Simulation summary

With r²SCAN, we obtain for TaBa<sub>3</sub>Se<sub>6</sub> in C2/m an average Se-site bond length (first coordination sphere) of 2.572 Å.
With HSE, we obtain for W<sub>2</sub>BiNaSe<sub>8</sub> in C2/m an average Se-site bond length (first coordination sphere) of 2.514 Å.